DFT results

1. pristine (010) facet of β-phase Ga2O3, surface Ga atom (bonded to H and 3 O; 0.1 Å above the adsorbate-free surface's top heavy atom) beside reacted SiH4 (split into SiH3 (on O) and H (on Ga)), coverage 0.73 per nm²: r2SCAN ΔSCF on r2SCAN+rVV10 geometries (remark: its lab check passed, but had no case like this; the surface is metastable, as it has a lower form; other products may be lower) Ga 2p3/2 chemical shift referenced to the substrate's own Ga 2p3/2 line 0.06 eV, Ga 2p3/2 CLS in the initial-state approximation, relative to the substrate peak 0.12 eV, final-state component of the Ga 2p3/2 CLS (referenced to the substrate line) -0.06 eV
2. clean GaN(10-10) surface, surface Ga atom (bonded to 3 N, and to C of the adsorbate; 0.1 Å above the adsorbate-free surface's top heavy atom) beside intact adsorbed Pt(MeCp)Me3, coverage 1.01 per nm²: r2SCAN ΔSCF on r2SCAN+rVV10 geometries (remark: its lab check passed, but had no case like this; partly dissociated, with a bond stretched by over 18%; at best metastable, as a reacted form is lower) Ga 2p3/2 chemical shift referenced to the substrate's own Ga 2p3/2 line -0.19 eV, Ga 2p3/2 CLS in the initial-state approximation, relative to the substrate peak -0.10 eV, final-state component of the Ga 2p3/2 CLS (referenced to the substrate line) -0.09 eV